First-principles data

1. CuAg₃Ge₂S₆ in P1: BEEF-vdW (remark: doubtful: it includes the strain energy of another functional's geometry) energy of mixing from Cu2GeS3 and Ag2GeS3 in the Imm2 structure 6.733 meV/atom